First-principles data

a C dangling bond (backed by three Si) with added F near the interface of SiO2 on the polar faces of 4H-SiC (model 3), 0.9 Å into the 4H-SiC from interface 2, the C face, (000-1), of 4H-SiC against SiO2 by r2SCAN (remark: one site in one model; shallow levels aren't counted; a lower structure may be missing; a nearby site is lower; a lower state of another sort isn't counted; includes a wider rearrangement of the stack) -> stable charge state at the VBM of 4H-SiC 0.00 e, q at EF = E_CBM (4H-SiC) -2 e